Calculated properties

the reaction MoHCp(CO)3(g) + 10/3 O3(g) → Mo(s) + 5 CO2(g) + 3 CO(g) + 3 H2(g)
functional: optB88-vdW//rev-vdW-DF2
remark: this method missed its lab check, putting depositions too far uphill
ΔE_el for the reaction: -22.20 eV
ΔG_rxn (200 °C, each gas at 1 bar): -26.82 eV
ΔG_rxn (300 °C, each gas at 1 bar): -27.69 eV
ΔG_rxn (400 °C, each gas at 1 bar): -28.56 eV

amorphous Si3N4, surface groups: 4.3 NH2/nm² + 4.3 NH/nm², reaction RuO4 → RuO4* (in which the surface's Si-N bond parts) at a full inhibitor layer of methanesulfonic acid (bound by MeSO3H + NH2* → CH3SO3* + NH3; 3.4 per nm²), lateral cell area 1.16 nm², under 10 Pa of gas
functional: transition-state theory on rev-vdW-DF2//r2SCAN+rVV10
remark: not checked against measurements; a structure isn't fully relaxed; from a constrained structure, not a true saddle; its edge-sharing tetrahedra may be unusually reactive; its electronic state is in doubt; one patch of a glass that a learned potential made; other bonds change too; the final products' energy is unknown; the slab has a lower form; with estimated vibrations
log10 of the net turnover frequency in s⁻¹ at 150 °C, neglecting competing reactions: -62.6
log10 of the net turnover frequency in s⁻¹ at 250 °C, neglecting competing reactions: -50.5
log10 of the net turnover frequency in s⁻¹ at 350 °C, neglecting competing reactions: -42.2

trigonal Ni2Al3 [No. 164], O atoms dispersed at random in the lattice interstices, c = 6.0/100 per lattice site, initialized at the position found in a DFT site search, static ions, averaged over current directions
functional: LDA + Kubo-Greenwood on PBEsol geometries
remark: not checked against measurements; the interstitials may not be on their most stable site; another site could change it twofold or more; many interstitials left their starting site; not fully relaxed
residual electrical resistivity: 89.6 uOhm cm
residual electrical resistivity normalized by defect concentration: 15 μΩ cm per % of sites

cubic In3AlAs4 [No. 215], La_In center, chemically ordered alloy, elemental reservoirs (Δμ_i = 0 for all species)
functional: hybrid DFT (HSE06)
remark: a hybrid suits this metal reservoir poorly; not checked against measurements
E_form (E_F at midgap): -0.80 eV
ground-state defect charge for E_F − E_V = E_g/2: 0.00 e
defect formation energy of the 0 charge state for E_F at the valence band edge: -0.80 eV